Calculated properties

crystal; symmetry; case; functional; remark; isotropic ¹²¹Sb hyperfine coupling constant [MHz]; ¹²¹Sb dipolar hyperfine coupling T (A∥ = a_iso + 2T) [MHz]
disilicon dinitride oxide; Cmc2_1; antimony atom occupying a silicon lattice site, charge 0, spin 1/2, about C1 symmetry, nucleus: Sb with 1 O at 1.98 Å and 3 N at 1.99 to 2.02 Å, part of the defect and with the most spin; PBEsol on HSE06 geometries; "the isotropic part lacks core polarization; in a test radical the isotropic part was over 25% off the all-electron value"; 8605; 118
diamond cubic Si; Fd-3m; Sb on Si's site next to interstitial Si, charge 0, spin 1/2, about Cs symmetry, nucleus: Sb with 2 Si at 2.45 to 2.47 Å, part of the defect and with the most spin; HSE; the isotropic part lacks core polarization; -86.4; 321
beta-silicon nitride; -; antimony atom occupying a nitrogen lattice site, charge +1, spin 1/2, on the N site with 3 Si at a mean 1.74 Å, about Cs symmetry, nucleus: Sb with 3 Si at 2.41 to 2.61 Å and 2 N at 2.69 Å, part of the defect and with the most spin; r²SCAN on HSE06 geometries; "this charge is never the stable one; the isotropic part lacks core polarization; in a test radical the isotropic part was over 25% off the all-electron value"; -45.5; 352
IGZO; P2/m; antimony atom occupying a gallium lattice site, Ga and Zn ordered in rows, charge +1, spin 1/2, about Cs symmetry, nucleus: Sb with 5 O at 1.94 to 2.15 Å, part of the defect and with the most spin; DD-PBE0 on HSE06 geometries; "this charge is never the stable one; the isotropic part lacks core polarization"; 10816; 80.5